BaYAlTiO6 (010) in Cm, monoclinic; r²SCAN; surface energy σ 1.40 J m⁻²